Calculated properties

Compound; Symmetry; Theory; Formation enthalpy [eV per atom]
LiV3O6; P1; r2SCAN+U; -2.5
tetragonal Zr4NiPd; I422, no. 97; DFT (r2SCAN); -0.4